Computed values

Task: estimate the PBEsol result for a vacant Si site (VSi) in orthorhombic RhSi (Pnma) (remark: the same calculation in r2SCAN missed its lab check on diffusion in compounds).
Answer: effective defect formation energy in the stoichiometric compound at 300 °C 2.22 eV

Q: What does PBEsol give for the Al adatom on Al-terminated A15 Mo3Al(110) (ideal cut, lowest-energy termination) (remark: not checked against measurements; this ideal face wouldn't be stable in equilibrium)?
A: The effective formation energy, measured from the perfectly stoichiometric bulk crystal at 300 °C is 0.01 eV.

Task: estimate the PBEsol result for Cu–vacancy pair on the Al sublattice in monoclinic AlCu (C2/m) (beta = 125°) (remark: the same calculation in r2SCAN missed its lab check on diffusion in compounds; its lowest form is Cu vacancy plus 2 × Cu on Al's site).
Answer: effective defect formation energy in the stoichiometric compound at 300 °C 1.26 eV

Task: estimate the r2SCAN result for aluminum–rhenium divacancy in orthorhombic ReAl₆ (Cmcm) (remark: this method missed its lab check on diffusion in compounds; may depend on the cell's size; uses lower magnetic states in which it wasn't relaxed).
Answer: effective defect formation energy in the stoichiometric compound at 300 °C 1.92 eV

Task: estimate the PBEsol result for Zr on Al's site paired with one Al vacancy in Zr4Al3 (P6/mmm) (remark: the same calculation in r2SCAN missed its lab check on diffusion in compounds).
Answer: effective defect formation energy in the stoichiometric compound at 300 °C 2.55 eV

Q: What does PBEsol give for Ni–vacancy pair on the Si sublattice in cubic Ni₃Si (Pm-3m) (remark: the same calculation in r2SCAN missed its lab check on diffusion in compounds; uses lower magnetic states in which it wasn't relaxed)?
A: The effective defect formation energy in the stoichiometric compound at 300 °C is 3.47 eV.

Task: estimate the r2SCAN result for the Si vacancy on Si-terminated fluorite NiSi2(311) (most stable bulk-truncated termination) (remark: not checked against measurements; which defect holds an off-stoichiometry is unsure; a lower form of the defect may exist; this ideal face wouldn't be stable in equilibrium).
Answer: effective formation energy, measured from the perfectly stoichiometric bulk crystal at 300 °C 0.05 eV

Q: What does PBEsol give for V_Al on ScAl(111) (CsCl prototype, Sc termination) (most stable bulk-truncated termination) (remark: not checked against measurements; this ideal face wouldn't be stable in equilibrium)?
A: The effective formation energy, measured from the perfectly stoichiometric bulk crystal at 300 °C is 1.11 eV.

Task: estimate the PBEsol result for interstitial Al (Alᵢ) in cubic LiAl₃ (Pm-3m) (remark: not checked against measurements; its lowest form is Al on Li's site plus Li interstitial).
Answer: effective defect formation energy in the stoichiometric compound at 300 °C 2.17 eV and complex binding energy (Al on Li's site and Li interstitial, positive means attraction) 0.03 eV

Q: What does RPBE give for the Lu vacancy on Al/Lu-terminated C15 Al2Lu(110) (ideal cut, lowest-energy termination) (remark: not checked against measurements; this ideal face wouldn't be stable in equilibrium)?
A: The effective formation energy, measured from the perfectly stoichiometric bulk crystal at 300 °C is 0.42 eV.

Task: estimate the PBEsol result for interstitial Al (Alᵢ) in trigonal Al₃Pt₂ (P-3m1) (remark: not checked against measurements).
Answer: effective defect formation energy in the stoichiometric compound at 300 °C 1.21 eV

Task: estimate the RPBE result for V_Si on LuSi(010) (CrB prototype, Lu termination) (most stable bulk-truncated termination) (remark: not checked against measurements; uses lower magnetic states in which it wasn't relaxed; this ideal face wouldn't be stable in equilibrium).
Answer: effective formation energy, measured from the perfectly stoichiometric bulk crystal at 300 °C 1.44 eV

Q: What does r2SCAN give for Al vacancy in NiAl (Pm-3m) (remark: this method missed its lab check on diffusion in compounds; its lowest form is Ni vacancy plus Ni on Al's site)?
A: The effective defect formation energy in the stoichiometric compound at 300 °C is 1.30 eV.

Task: estimate the r2SCAN result for the Y adatom on Al-terminated D019 Al3Y(10-11) (most stable bulk-truncated termination) (remark: not checked against measurements; its lowest form is Y on Al's site plus Al adatom; uses lower magnetic states in which it wasn't relaxed; this ideal face wouldn't be stable in equilibrium).
Answer: effective formation energy, measured from the perfectly stoichiometric bulk crystal at 300 °C 1.47 eV

Task: estimate the PBEsol result for Zr on Al's site paired with one Al vacancy in ZrAl (Cmcm) (remark: the same calculation in r2SCAN missed its lab check on diffusion in compounds).
Answer: effective defect formation energy in the stoichiometric compound at 300 °C 2.94 eV

Q: What does r2SCAN give for the Co vacancy on Si-terminated fluorite CoSi2(311) (most stable bulk-truncated termination) (remark: not checked against measurements; a lower form of the defect may exist; may depend on the cell's size; this ideal face wouldn't be stable in equilibrium)?
A: The effective formation energy, measured from the perfectly stoichiometric bulk crystal at 300 °C is -0.06 eV.

Task: estimate the r2SCAN result for the Al vacancy on Al-terminated D023 Al3Zr(001) (most stable bulk-truncated termination) (remark: not checked against measurements; this ideal face wouldn't be stable in equilibrium).
Answer: effective formation energy, measured from the perfectly stoichiometric bulk crystal at 300 °C 0.32 eV

Q: What does r2SCAN give for the Zr₃Al(100) surface Zr vacancy (L12, Al/Zr-terminated) (surface reconstructed within the as-cleaved cell, lowest-energy structure found) (remark: not checked against measurements; uses lower magnetic states in which it wasn't relaxed)?
A: The effective formation energy, measured from the perfectly stoichiometric bulk crystal at 300 °C is 1.47 eV.

Task: estimate the PBEsol result for a single Ta adatom on C40 TaSi₂(11-20) with mixed Si/Ta termination (most stable bulk-truncated termination) (remark: not checked against measurements; this ideal face wouldn't be stable in equilibrium).
Answer: effective formation energy, measured from the perfectly stoichiometric bulk crystal at 300 °C 1.13 eV

Task: estimate the RPBE result for interstitial Si (Siᵢ) in orthorhombic Rh₂Si (Pnma) (remark: not checked against measurements).
Answer: effective defect formation energy in the stoichiometric compound at 300 °C 3.65 eV

Task: estimate the PBEsol result for Lu–vacancy pair on the Al sublattice in cubic LuAl₃ (Pm-3m) (remark: the same calculation in r2SCAN missed its lab check on diffusion in compounds).
Answer: effective defect formation energy in the stoichiometric compound at 300 °C 3.22 eV

Task: estimate the PBEsol result for interstitial Al (Alᵢ) in trigonal Al₃Pd₂ (P-3m1) (remark: not checked against measurements).
Answer: effective defect formation energy in the stoichiometric compound at 300 °C 0.47 eV

Task: estimate the PBEsol result for a vacant Al site (VAl) in monoclinic Mo₃Al₈ (C2/m) (beta = 101°) (remark: the same calculation in r2SCAN missed its lab check on diffusion in compounds).
Answer: effective defect formation energy in the stoichiometric compound at 300 °C 2.11 eV

Task: estimate the r2SCAN result for the silicon vacancy defect on the (021) surface (Si termination) of C49-structured ZrSi₂ (unreconstructed) (remark: not checked against measurements; another, rearranged cut of this plane is lower; this ideal face wouldn't be stable in equilibrium).
Answer: effective formation energy, measured from the perfectly stoichiometric bulk crystal at 300 °C 0.37 eV